Q: What does optB88-vdW//rev-vdW-DF2 give for the reaction CCHCCHCHCHCO* → CCHCHCHCCHC* + O* on Rh(111) (remark: the same calculation in rev-vdW-DF2 missed its lab check)?
A: The intrinsic activation energy of the surface step, from the adsorbed reactant is 1.58 eV.

Q: What does DFT-r2SCAN give for Liᵢ in diamond-cubic Ge [Fd3̄m] (lowest formation energy configuration for each q)?
A: The one third of the trace of the isotropic elastic dipole tensor, Tr(P)/3, in the +1 charge state with the Fermi energy at the valence-band edge (positive if the defect expands the lattice) is 4.1 eV.

Q: What does PBEsol on r²SCAN geometries give for Al_{N} in hafnium nitride HfN [Fm3̄m] (element-rich limits at μi = μi(pure element) or where a vacancy formation energy reaches zero, other compounds neglected) (remark: not checked against measurements)?
A: The dissolution energy of Al from bulk Al (Hf-rich) is 5.17 eV and the dissolution energy of Al from bulk Al (N-rich) is 7.06 eV.

Task: estimate the HSE06 ΔSCF on r²SCAN geometries result for a Ga atom (with a share of the trapped electrons; neighbours O at 1.88, 1.97, 2.16 and 2.35 Å; nearest metal Zn at 2.65 Å; 1.62 Å from the defect) at an O vacancy (charge 0; the missing O was bonded to 1 In, 1 Ga and 1 Zn; nearest metals Ga at 1.6 Å, Zn at 1.6 Å, In at 2.0 Å, In at 3.5 Å and Ga at 3.6 Å) in In-Ga-Zn oxide (amorphous, 2:1:2 metal atomic ratio) (remark: not checked against measurements; a learned potential made the glass).
Answer: XPS chemical shift ΔEb of the Ga 2p level relative to its mean in the defect-free film -0.40 eV